First-principles data

Ru (0001), bare, reaction TiCl4 → TiCl3* + Cl* at a full inhibitor layer of aniline (bound by aniline → C6H6N* + ½ H2; 1.9 per nm²), less one molecule per cell,, 10 Pa gas pressure, 1.57 nm² cell | transition-state theory on rev-vdW-DF2//r2SCAN+rVV10 (remark: not checked against measurements; from a constrained structure, not a true saddle; other bonds change too; with estimated vibrations) | decadic logarithm of the rate coefficient in s⁻¹ for reaction out of the adsorbed state at 250 °C: 12.9
Si(100) 2×1 with both atoms of every dimer bearing one H, and Br in place of 1.7 H per nm², surface unit cell of 1.18 nm² | r2SCAN+rVV10 | pre-modification mean Bader charge of surface Si that becomes bonded to 1 added Br: 0.68 e | mean net atomic charge (Bader) after modification, surface Si with 1 added Br neighbors: 0.51 e | pre-modification average Si–Si back-bond distance (bonds that remain unbroken) at surface Si sites that bind 1 added Br: 2.373 angstrom | mean interatomic distance along intact Si–Si back bonds in the modified surface, for surface Si binding 1 added Br: 2.372 angstrom
gas-phase ion-pair formation e⁻ + WCp(CO)(NO) → WCp(NO)⁻ + CO⁺ + e⁻ | r2SCAN-D4//ωB97X-D3(BJ) (remark: not checked against measurements; a ground state's spin is unsure) | thermochemical threshold Eth(0 K): 15.20 eV
BHBr(ads) → BBr(ads) + H(ads) on the Mo(110) surface | rev-vdW-DF2 (remark: not checked against measurements) | reaction energy at infinite separation of the adsorbed species: -0.06 eV
perovskite-phase BaZrO₃, monodomain I4/mcm phase under -3% (001) epitaxial strain, pseudocubic axes chosen so that a ≤ b, 0 K, lattice vectors fixed | r2SCAN+rVV10 with PBEsol's Born charges and ε∞ (remark: not checked against measurements) | cross-plane relative permittivity εr from the D–E chord between ±1 MV/cm: 66.9 | P_ind normal to the film (E = 1 MV/cm): 5.84 μC/cm² | volumetric energy storage density (ESD) at 1 MV/cm applied across the film thickness: 2.86 J/cm³
freestanding (110)-oriented monoclinic HfO₂ (P21/c) thin film with a thickness of 8 cation layers, 1 × (2 N replacing 3 O) per surface in a 38 Å² cell | r2SCAN+rVV10 (remark: not checked against measurements) | cation layer 1–2 spacing change vs. bulk (layer 1 at surface, avg. of both sides): -10.2 % | cation layer 2–3 spacing change vs. bulk (layer 1 at surface, avg. of both sides): 1.4 % | cation layer 3–4 spacing change vs. bulk (layer 1 at surface, avg. of both sides): -1.4 % | cation layer 4–5 spacing change vs. bulk (layer 1 at surface, avg. of both sides): 1.4 %
GaN (P63mc), wurtzite structure, in compression along [0001], other stresses relaxed | RPBE (remark: not checked against measurements) | theoretical compressive strength at the first true-stress peak: 30.3 GPa | engineering compression strain ε_peak corresponding to the peak stress: 13.3 %
amorphous In-Ga-Zn-O (In:Ga:Zn = 2:2:1), O atom (neighbours Ga at 1.88 Å (which has 4 O), Ga at 1.90 Å (5 O), Zn at 2.03 Å (5 O); H at 2.10 Å; 2.1 Å from the defect) at interstitial H (charge 0; as H on metal; nearest metals Zn at 1.7 Å, Ga at 1.9 Å, In at 2.9 Å, Ga at 3.1 Å and In at 3.1 Å) | r²SCAN (remark: a learned potential made the glass; the structure isn't a minimum in HSE06; this form is never the stable one in HSE06) | s-orbital spin population in the atom's PAW sphere: 0.006 electrons | p contribution to the atom's net spin in its projector augmented-wave (PAW) sphere: 0.138 electrons
bare W(110) vs. amorphous Si₃N₄ (4.3 nm⁻² NH₂, 4.3 nm⁻² NH), initial uptake of MoCl5 after the inhibitor 1-hexene (100 Pa; a layer with a one-molecule gap in each cell wherever it stays), partial pressure of the precursor: 10 Pa | transition-state theory on rev-vdW-DF2//r2SCAN+rVV10 (no better than guessing on published processes) (remark: this method missed its lab check on sticking probabilities; first steps on ideal surfaces, not a film's selectivity; one patch of a glass that a learned potential made; the limits are for a further step that takes 1 s or no time; the slab has a lower form; this approach missed its lab check on selectivity; uptake on Si3N4 may be too high; uptake on W(110) is rough) | minimum log10 ratio of the uptake rate on W(110) to that on Si₃N₄ at 550 °C: -3.3 | upper limit of log10 of the uptake rate on W(110) over that on Si₃N₄ at 550 °C: 1.4
monoclinic arsenic triselenide (P2₁/c), fluorine in an interstitial position, chemical potentials referenced to the elemental phases | r2SCAN+rVV10 with HSE06 band edges (remark: a lower state may be missing; not checked against measurements) | formation energy ΔEf with the Fermi level at the center of the bandgap: -2.06 eV | equilibrium charge state for a mid-gap Fermi level: -1 e
gaseous InCl2(SMe), name: dichloro(methanethiolato)indium | ωB97X-D3(BJ) | q_Hirshfeld(In): 0.60 e | per-atom Cl Hirshfeld charge: -0.25 e | Hirshfeld charge on the methanethiolato ligand: -0.10 e
Li+In co-substituted rocksalt ZnO (cation-site fractions: 4.17% Li, 4.17% In), cell and ions relaxed to zero stress, single Zn₄₄Li₂In₂O₄₈ SQS cell | HSE06 on r2SCAN+rVV10 geometries (remark: this method missed its lab check) | computed electronic band gap (counting any defect levels): 2.74 eV
splitting of a free SiCl₂(OSiH₃) molecule into neutral SiCl(OSiH₃) and Cl fragments | CCSD(T)//ωB97X-D3(BJ) (remark: not checked against measurements) | BDE at 0 K: 2.72 eV
the product complex of the gas-phase ligand exchange Mo(N(CH3)2)4 + BH3 → MoH(N(CH3)2)3 + BH2N(CH3)2, singlet | ωB97X-V | N···B separation in the additional bonding contact between the reactants: 1.58 angstrom | Mayer bond order (MBO) of the additional N–B bond linking the reactants: 0.75 | Hirshfeld group charge Q of the atoms originating from the first reactant: 0.38 e
SrNiIn₄ intermetallic (Cmcm), after r2SCAN structural relaxation, unit cell with a < c < b | LAK | resistivity–mean free path product for transport along a, constant-λ approximation: 12.2 ×10⁻¹⁶ Ω m² | resistivity–mean free path product for transport along b, constant-λ approximation: 25.3 ×10⁻¹⁶ Ω m² | ρ₀λ product along c (constant mean free path approximation): 17.6 ×10⁻¹⁶ Ω m² | constant-mean-free-path ρλ (harmonic mean over the three principal axes): 16.8 ×10⁻¹⁶ Ω m²
dissociative electron ionisation of an isolated GeHCl₂ molecule into GeCl₂⁺, atomic hydrogen and 2 outgoing electrons | ωB97M-V//ωB97X-D3(BJ) (remark: not checked against measurements) | thermochemical threshold Eth(0 K): 11.36 eV